According to LDA on r2SCAN+rVV10 geometries, a vacuum-separated HfO2 (101) slab containing 6 cation planes and constructed from the tetragonal structure (space group P42/nmc) (indexed on a 3.6 × 3.6 × 5.2 Å cell, bare, doped with 1 Y for Hf and 1 interstitial H per 45 Å² cell, dopants in the second cation layer) (remark: not checked against measurements; the doped film is only metastable) has a solution energy (taking up bixbyite Y2O3 and H2O and giving off monoclinic HfO2) of -0.561 eV per Y and a change in E_vac(dopant side) − E_vac(far side) due to doping of 0.48 eV.